alpha-quartz silicon(IV) oxide in P3221, oxygen vacancy (VO), charge +1, spin 1/2, about C1 symmetry, nucleus: O with 2 Si at 1.61 Å, 3.58 Å from the atom with the most spin; HSE06 (remark: this charge is never the stable one); ¹⁷O principal hyperfine coupling constant (smallest in magnitude): -2.56 MHz; ¹⁷O A-tensor eigenvalue of intermediate magnitude: -2.60 MHz; largest-magnitude principal value of the ¹⁷O hyperfine tensor: -4.60 MHz; core spin-polarisation contribution to A_iso(¹⁷O): 0.32 MHz
cubic gallium monoarsenide, sulfur-on-arsenic substitution (SAs); r2SCAN; Bader charge of the S atom in charge state +1: -0.94 e
wz-AlN with Sc on 33.3% of all cation sites, added plane by plane to adjacent (0001) layers, Al32Sc16N48 cell at its equilibrium lattice parameters; r²SCAN+rVV10; unit-cell volume per cation site: 23.23 Å³; ratio of lattice constants c/a: 1.591; average internal parameter u: 0.3840
otherwise H-terminated Si0.5Ge0.5(001)-(2×1), band of the symmetric Si-H stretch of SiH3 bonded to Si (2 modes per cell) at the reacting site after the step Si2H6(g) → SiH3* + SiH3* (at the two atoms of one dimer (bare Si and bare Si)), slab model with a cell area of 2.5 nm²; PBEsol (remark: the product may have lower forms); intensity-weighted average harmonic wavenumber: 2123 1/cm
H interstitial in an amorphous In-Ga mixed oxide (In:Ga = 1:5 by moles of metal), number of atoms: 180, sample index: 1, Fermi level: CBM, reference: ½H2; DD-PBE0 (remark: a learned potential made the glass; not checked against measurements; includes a lasting rearrangement of the glass); minimum E_form over sites (q = -1, hydroxyl next to 2 trapped electrons): 0.03 eV
clean platinum (111) surface, reaction Ru(dmbd)(CO)3 → C9H9O3Ru* + H* (dissociative adsorption; dmbd = 2,3-dimethylbutadiene), 1.07 nm² simulation cell; r²SCAN+rVV10 (remark: this method missed its lab check on barriers; a higher saddle may lie on the way; its electronic state is in doubt); energy barrier measured from the adsorbed state: 1.17 eV; transition state energy with respect to the isolated reactants: -1.77 eV; E_a,rev: 1.05 eV; overall reaction barrier, maximum energy rise from any state to a subsequent state: 1.17 eV
amorphous InGaZnO4, O atom (bonded to 1 In, 1 Ga and 2 Zn at 1.85 to 2.44 Å), defect-free, quenched sample 3; HSE06 on r²SCAN geometries (remark: such values missed their lab check; a learned potential made the glass); C_Q (e²qQ/h) of ¹⁷O: 3.67 MHz
gaseous Zr2(C6H15NSi)2(NMe2)4 in the saturated vapor over solid Zr2(C6H15NSi)2(NMe2)4 (C6H15NSi has SMILES CC(C)(C)[Si](C)(C)[N-2]), crystalline molecular solid, P21/c symmetry, primitive-cell Z = 2; rev-vdW-DF2 (remark: this method missed its lab check on differences between like compounds; melting and decomposition are ignored; this method overstates metal-organics' vapor pressures, on average over tenfold; a very soft mode may overstate the entropy and pressure; this functional's sublimation energies depend on the pseudopotentials); mole fraction x at the 1 Torr vapor-pressure temperature: 1
a-HfF4, reaction Hf(acac)* + 3 F* → Hf vacancy + HfF3(acac)(g) at a top Hf atom (originally bonded to 6 F), in-plane supercell area: 1.39 nm2; RPBE//r²SCAN+rVV10 (remark: not checked against measurements; one site of one small amorphous model); E_des(etch product): 0.95 eV
anatase TiO2 with 1 N for O and 1 F for O in 16 formula units, lowest arrangement found, stress-free, space group Pmm2, the ideal anatase cell's axes a ≤ b; r²SCAN+rVV10 (remark: not checked against measurements; includes local shifts around the defects); polar displacement parallel to a averaged over titanium sites: 0.000 Å; b component of the average Ti polar displacement: 0.000 Å; average Ti polar off-centering along c: 0.010 Å; ionic dipole moment per unit volume from formal charges: 1.8 μC/cm²
CH3C(C)O* on Ir(111); rev-vdW-DF2; total net Bader charge summed over the adsorbate atoms: -0.35 e; work function change upon adsorption at one adsorbate per 1.03 nm²: -0.08 eV; top harmonic vibrational frequency of the adsorbed species: 3057 1/cm
non-crystalline In-Zn oxide of metal composition In:Zn = 1:1, H atom (of a hydroxyl; nearest O at 0.989 and 1.71 Å; its O has In at 2.14 Å (which has 6 O), In at 2.19 Å (6 O), In at 2.39 Å (6 O)) at an O vacancy holding two H (charge +2; as one H on metal and a hydroxyl; the missing O was bonded to 4 In; nearest metals In at 2.0 Å, In at 2.1 Å, In at 2.4 Å, In at 2.6 Å and In at 3.5 Å); LAK on r²SCAN geometries (remark: such values missed their lab check, which had only other elements; a learned potential made the glass); ²H NMR quadrupolar coupling parameter C_Q: 0.217 MHz; quadrupole asymmetry parameter η: 0.03
the gas-phase dissociation CHClBrI⁻ (in loosely held pieces) → CHClBr⁻ + I; ωB97M-V//ωB97X-D3(BJ) (remark: not checked against measurements); ΔE of dissociation at 0 K: 1.80 eV
bcc Mo Σ3 (112)[1-10] symmetric tilt grain boundary containing Ta solute, Mo substitutional site, 1.4 Å off the boundary plane, 1 solute/0.73 nm²; r2SCAN (remark: this method missed its lab check); E_seg vs. substitutional solute in bulk Mo (E_seg < 0: segregation favored): 0.16 eV
substitutional Mo on the Ni site 4.4 Å below the Ni-terminated δ-Ni2Si(100) surface, shortest axis b, longest axis c; rev-vdW-DF2 (remark: this method missed its lab check on pure metals; the clean slab may be magnetic); energy to replace one nickel atom with molybdenum, using solid molybdenum and ferromagnetic solid nickel as reservoirs: 1.05 eV
Zr-alloyed CaTiO3 perovskite with 1 Zr on the Ti sublattice per 8 formula units, sp. gr. P1, zero external stress; r²SCAN+rVV10 (remark: not checked against measurements); average Ca bond length: 2.457 Å; minimum first-shell bond length R_min of Ca: 2.290 Å; effective co-ordination number of calcium: 7.4; maximum calcium offset with respect to its site in the ideal structure: 0.30 Å; average Ti bond length: 1.953 Å; minimum first-shell bond length R_min of Ti: 1.884 Å